Calculated properties

At the vdW-DF-cx level, HfPN₃ [#38] shows a lowest optical phonon at the zone centre (negative if imaginary) of -69.22 cm⁻¹.
At the DFT-LDA level, 2H-WSe₂ ([112̄0] axis strained uniaxially by +1%) shows a lowest optical phonon at the zone centre (negative if imaginary) of 26.32 cm⁻¹.
At the SevenNet-l3i5 (machine-learned potential) level, zirconium niobium nitride (ZrNbN₂) [#123] (under biaxial strain of -3.6% in the (110) plane) shows a lowest optical phonon at the zone centre (negative if imaginary) of 92.26 cm⁻¹.
At the DFT (PBEsol) level, Ag₅PS₄Cl₂ [#38] (+3.38% shear, axes [001] and [100]) shows a lowest optical phonon at the zone centre (negative if imaginary) of 23.98 cm⁻¹, a mean electronic relative permittivity of 7.000 and a long-wavelength refractive index (mean over directions) of 2.646.
According to PET-OMat-S (machine-learned potential), BaB6 [Pm-3m] (+1.5% biaxial strain in the (111) plane) has a lowest optical phonon at the zone centre (negative if imaginary) of 173.8 cm⁻¹.
According to SevenNet-0 (machine-learned potential), sodium silver iodide (Na₂AgI₃) [#164] (under biaxial strain of +1.6% in the (0001) plane) has a lowest optical phonon at the zone centre (negative if imaginary) of -26.16 cm⁻¹.
According to DFT (PBE), lithium zirconium molybdenum oxide (Li₂ZrMoO₆) [#146] has a lowest optical phonon at the zone centre (negative if imaginary) of 146.0 cm⁻¹, a mean electronic relative permittivity of 5.518, a long-wavelength refractive index (mean over directions) of 2.349 and a birefringence (extraordinary less ordinary index) of -0.015.
At the DFT-LDA level, hexagonal CdTe shows a lowest optical phonon at the zone centre (negative if imaginary) of 29.23 cm⁻¹.